DFT results

## Pb₄SSe₂Te [R3m, #160], at 4 GPa
DFT (r2SCAN) results
softest optical mode frequency at q = 0 (negative if unstable): 41.50 cm^-1

## Hf₂RuCu [Fm3̄m, #225], +0.8% uniaxial strain along [110]
DFT-PBEsol results
remark: without LO-TO splitting
highest phonon wavenumber at q = 0 (without LO–TO splitting): 163 cm^-1

## V6PtCd [Pm-3]
hybrid DFT (HSE06) results
theoretical E_gap: 0.00 eV

## NiPdO₂ [I4₁22, #98]
DFT-PBEsol results
K_0: 195 GPa

## HgCu2SiS2Se2 [Fmm2]
DFT (r2SCAN) results
V/N: 20.9 Å³/atom

## Hf₂Pt₂GaSb [I4̄2d, #122]
DFT (LDA) results
remark: doubtful: it includes the strain energy of another functional's geometry
heat of formation: -0.96 eV per atom

## Pt₃Rh [Pm3̄m, #221]
DFT-PBEsol results
softest optical mode frequency at q = 0 (negative if unstable): 132.8 cm^-1

## SrIn₂O₄ [Pnma, #62], -2% biaxial strain in the (010) plane
DFT (r2SCAN) results
longest In–neighbour distance in the first coordination sphere: 2.252 Å
strain perpendicular to the (010) plane: 1.405 %

## ScPtAgIn [F-43m]
BEEF-vdW results
V/N: 19.0 Å³/atom

## ZnGa2Se3Te [P1]
PET-OMAD-S (machine-learned potential) results
V/N: 25.1 Å³/atom

## KLi₂PS₄ [I4̄2m, #121], on the lattice of KLi2AsS4
optB86b-vdW results
theoretical smallest direct gap: 2.504 eV

## orthorhombic SiS₂
PBEsol on HSE06 bands+SOC results
isotropic average of the electron mobility at T = 300 K: 80.86 cm2/V·s
directionally averaged hole mobility at 300 K: 26.56 cm2/V·s